Task: estimate the optB88-vdW result for HfV3In2C2 [P3m1].
Answer: mean density of states in a window of roughly ±0.4 eV centred on EF 0.666 states/eV per atom

Task: estimate the HSE06 hybrid DFT result for a neutral Al vacancy (4-fold site) in Ba2In5Al3 [P-4m2] (30-atom cell).
Answer: mean density of states in a window of roughly ±0.4 eV centred on EF 0.249 states/eV per atom

Q: What does MS-B86bl give for neutral antisite Pt on the Se sublattice (Pt_Se) (site 4 of 6) in Hf4PtSe6Te4 [P3m1] (calculated in a cell of 45 atoms)?
A: The mean density of states in a window of roughly ±0.4 eV centred on EF is 0.185 states/eV per atom.

Q: What does HSEsol give for CuAl2-type Ta2Ni [I4/mcm]?
A: The mean density of states in a window of roughly ±0.4 eV centred on EF is 0.674 states/eV per atom.